Calculated properties

optB88-vdW//r2SCAN+rVV10 run on H-covered Co(0001) (1 ML, fcc sites), H2 adsorbed, A = 0.84 nm² per cell (remark: not checked against measurements) finished: E_ads of the molecule (negative = bound) = -0.06 eV
r2SCAN + T-matrix and Boltzmann transport run on AsGa, fluorine at the arsenic position (FAs), neutral, off-site F, vacancy–interstitial-like, defect concentration 1×10²⁰ cm⁻³ (remark: this method missed its lab check) finished: average defect scattering rate of 0.5 THz phonons from the force-constant difference alone = 0.11 ns⁻¹, average defect scattering rate of 1 THz phonons from the force-constant difference alone = 2.7 ns⁻¹, average defect scattering rate of 1.5 THz phonons from the force-constant difference alone = 56 ns⁻¹, average defect scattering rate of 2 THz phonons from the force-constant difference alone = 81 ns⁻¹, average defect scattering rate of 3 THz phonons from the force-constant difference alone = 81 ns⁻¹, average defect scattering rate of 4 THz phonons from the force-constant difference alone = 110 ns⁻¹
ωB97M-V//ωB97X-D3(BJ) run on oxidative addition reaction Ir(CH2CHCH2)(CO)3 + H2O → IrH(CH2CHCH2)(OH)(CO)3 in the gas phase finished: Eckart tunnelling factor κ at 100 °C for the highest TS = 5.2, Eckart tunnelling factor κ at 200 °C for the highest TS = 2.5, Eckart tunnelling factor κ at 300 °C for the highest TS = 1.8, Eckart tunnelling factor κ at 400 °C for the highest TS = 1.5
HSE06 hybrid DFT run on hexagonal La2O3 in P-3m1, Sb on La's site, in its lowest form at each charge (remark: not checked against measurements) finished: (+2/0) charge transition level above the VBM at -1.5% hydrostatic volume change = 2.463 eV, (+2/0) charge transition level above the VBM at +1.5% hydrostatic volume change = 2.487 eV, CTL (+2/0) referenced to the valence band edge, -2% in-plane biaxial strain on (001) = 2.545 eV, CTL (+2/0) referenced to the valence band edge, +2% in-plane biaxial strain on (001) = 2.334 eV, defect level E(+2/0) − Ev in the most stable orientation, uniaxially stressed along [100] to -1% strain = 2.453 eV, defect level E(+2/0) − Ev in the most stable orientation, uniaxially stressed along [100] to +1% strain = 2.458 eV